Calculated properties

Rh (Fm-3m), random distribution of Sn on the Rh sublattice, 5.8 per 100 lattice sites, atoms at rest, averaged over directions by PBEsol + Kubo-Greenwood -> residual resistivity 21.1 μΩ cm, residual resistivity per defect concentration 3.7 μΩ cm per % of sites